Computed values

* defect chalcopyrite HgAl2Se4 (I-4), (110) face: r2SCAN+rVV10 (remark: may be polar) surface energy 0.7 J/m2
* Ca2RuH6 (Fm-3m), (331) surface: r2SCAN+rVV10 surface energy 0.9 J/m2
* Lu4In2Se7 (Amm2), (011) face: r2SCAN+rVV10 surface energy 0.5 J/m2
* Hf2S (P63/mmc), (10-11) surface: r2SCAN surface energy 1.9 J/m2
* Li2Ir (P6/mmm), (21-30) face: PBE surface energy 1.0 J/m2
* CdI (I4/mmm), (001) face: r2SCAN+rVV10 surface energy 0.1 J/m2
* LaIr (Pm-3m), (211) face: PBE surface energy 0.8 J/m2
* ThAuSi (P-6m2), (10-12) face: r2SCAN+rVV10 surface energy 1.8 J/m2
* Ca2PrMg4Ge4 (Immm), (001) surface: r2SCAN surface energy 0.8 J/m2
* Li2BaI4 (I422), (100) surface: r2SCAN+rVV10 surface energy 0.2 J/m2
* YbRhGe (Pnma), (210) face: r2SCAN surface energy 1.3 J/m2
* PbSnTe2 (R-3m), (0001) face: r2SCAN+rVV10 surface energy 0.4 J/m2
* Heusler YbPd2Pb, (111) face: r2SCAN+rVV10 surface energy 1.4 J/m2
* Pd6P (P4/mmm), (113) surface: r2SCAN surface energy 1.5 J/m2
* ordered Sn0.5Si0.5S2 (C2/m), (11-1) face: r2SCAN+rVV10 surface energy 0.3 J/m2
* La3Mg (Pm-3m), (221) face: PBE surface energy 0.8 J/m2